Simulation summary

compound; space group; system; method; computed max. energy gap near EF [eV]; computed HOMO-LUMO gap [eV]; experimental value
sphalerite-type CdSe; -; -; DFT (r2SCAN); 0.953; 0.953; band gap = 1.7 eV (zincblende, 300 K)
trigonal C2Si; No. 156; biaxially strained by -1.2% in the (0001) plane ({111} in cubic notation); DFT-PBEsol; 1.068; 1.068; -
monoclinic B2NP; No. 8; S at the N position (site 2 of 3), 1 out of 6; LAK; 1.282; 0.000; -
Si5C2Ge3; C2; -; DFT (r2SCAN); 0.841; 0.841; -
monoclinic TiSi2O6; No. 5; Ag at the Ti position, 1 out of 4; DFT-PBE; 2.695; 0.000; -
orthorhombic SnGeSiN4; No. 24; Ce at the Sn position, 1 out of 4; DFT-PBE; 1.048; 1.048; -
monoclinic Sn2GeSiO8; No. 12; neutral O vacancy (next to 1 Ge, 1 Si and 1 Sn), 36-atom host supercell; mBJ; 2.414; 2.414; -
rhombohedral Li6SbBi; No. 166; neutral Bi-on-Sb antisite defect, 32-atom supercell under -0.5% (0001) biaxial strain ({111} of the parent cubic lattice); DFT-PBE; 0.409; 0.409; -
GaAl4Sb5; Imm2; neutral Ga-on-Al antisite (site 1 of 2), 30-atom cell; DFT-PBEsol; 0.920; 0.920; Al0.8Ga0.2Sb (alloy, F-43m): band gap = 1.49 eV (300 K, cast ingot, p-type 8.6e17 to 2.8e18 cm-3, optical)
trigonal indium aluminum phosphide InAlP2; No. 156; neutral native In interstitial, 36-atom host supercell; DFT (r2SCAN); 1.041; 0.000; Al0.5In0.5P (alloy, F-43m): smallest direct gap = 2.61 eV (film, 6e+17 carriers per cm³, p-type cladding layer in laser structure, photoreflectance)
monoclinic indium gallium aluminum oxide InGa2AlO6; No. 8; -; HSE06@PBE; 3.776; 3.776; -
monoclinic scandium indium nitride Sc3InN4; No. 12; Al at the In position, 1 out of 4; PBE0; 2.428; 2.428; -